Ni8Rh4GeSb8Te7 in P3m1 / r2SCAN meta-GGA / net spin moment 0.00 μ_B/atom
BeSe in P6$_{3}$mc / r2SCAN+rVV10 / net spin moment 0.00 μ_B/atom
Al$_{2}$Ti$_{4}$Te in P4/nmm / r2SCAN meta-GGA / incompressibility 109 GPa
SnAg$_{2}$Te$_{3}$ in Imm2 / r2SCAN+rVV10 / net spin moment 0.00 μ_B/atom